First-principles data

regular In-O bond near the a-Al₂O₃/a-In₃GaZn₂O₈ interface (1.7 Å into the amorphous In3GaZn2O8 from interface 1, total charge 0, reaction: among the atoms of In-O + HF, a step that breaks In-O, Zn-O, O-Al and O-H and forms Ga-F, In-O, In-O and O-H) was studied in RPBE (remark: one path at one site in one model; a more direct path may be much lower; not checked against measurements), where its relative energy of the transition state (zero: separated neutral site and HF gas molecule) equals 1.55 eV.